With GGA-PBE, we obtain for ReMoO5 [Cc] (at 8 GPa) a maximum distance from Re to its first-shell neighbors of 2.038 angstrom and a ΔV/V_0 of -4.958 %. Calculations on ReTcB4 [C2/m] (-1.5% biaxial strain in the (001) plane) with GGA-PBEsol yield a maximum distance from Re to its first-shell neighbors of 2.244 angstrom and a (001) out-of-plane strain of 0.774 %. With r²SCAN, we obtain for Re3B [Cmcm] (under an applied pressure of 20 GPa) a maximum distance from Re to its first-shell neighbors of 2.213 angstrom and a ΔV/V_0 of -4.455 %. Calculations on Re3Co5 [Pmm2] (+2.4% equibiaxial strain in (010)) with GGA-PBEsol yield a maximum distance from Re to its first-shell neighbors of 2.865 angstrom and a (010) out-of-plane strain of -1.712 %. With GGA-PBEsol, we obtain for WRe3B8 [Imm2] a maximum distance from Re to its first-shell neighbors of 2.283 angstrom. Calculations on W2Re [Fmmm] (-1% equibiaxial strain in (001)) with GGA-PBEsol yield a maximum distance from Re to its first-shell neighbors of 2.706 angstrom and a (001) out-of-plane strain of 0.877 %. With GGA-PBE, we obtain for YRe2SiC [Cmcm] (-1% equibiaxial strain in (001)) a maximum distance from Re to its first-shell neighbors of 1.934 angstrom and a (001) out-of-plane strain of 0.944 %. Calculations on Mo3ReS8 [Imm2] (-1% equibiaxial strain in (010)) with PBE+D3(BJ) yield a maximum distance from Re to its first-shell neighbors of 2.401 angstrom and a (010) out-of-plane strain of 0.441 %. Calculations on WMo2ReS8 [Cm] (uniaxial strain ε = -3% along [010]) with r²SCAN+D3(BJ) yield a maximum distance from Re to its first-shell neighbors of 2.395 angstrom and an average transverse strain of 0.725 %. Calculations on TaReSi [Ima2] (+0.5% equibiaxial strain in (100)) with r²SCAN (remark: doubtful: a label or description may not fit the structure that was computed) yield a maximum distance from Re to its first-shell neighbors of 3.032 angstrom. With rev-vdW-DF2, we obtain for NbW2ReS8 [Pmm2] (uniaxial strain ε = -0.8% along [001]) a maximum distance from Re to its first-shell neighbors of 2.405 angstrom and an average transverse strain of 0.147 %. With GGA-PBEsol, we obtain for Zr2NbV2Re [C2/m] (-3% equibiaxial strain in (010)) a maximum distance from Re to its first-shell neighbors of 2.566 angstrom and a (010) out-of-plane strain of 3.544 %. Calculations on W2MoReS8 [Pmm2] (uniaxial strain ε = -0.75% along [100]) with PBE+D3(BJ) yield a maximum distance from Re to its first-shell neighbors of 2.403 angstrom and an average transverse strain of 0.181 %. Calculations on Mo3ReS4Te4 [Pm] (+1.6% equibiaxial strain in (001)) with r²SCAN+D3(BJ) yield a maximum distance from Re to its first-shell neighbors of 2.913 angstrom and a (001) out-of-plane strain of -1.428 %. With GGA-PBE, we obtain for YReRu2Si2 [Cmmm] (uniaxial strain ε = -1% along [100]) a maximum distance from Re to its first-shell neighbors of 2.714 angstrom and an average transverse strain of 0.240 %. Calculations on MoReS2Te2 [Pm] (at 2 GPa) with PBE+D3(BJ) yield a maximum distance from Re to its first-shell neighbors of 2.839 angstrom and a ΔV/V_0 of -3.568 %.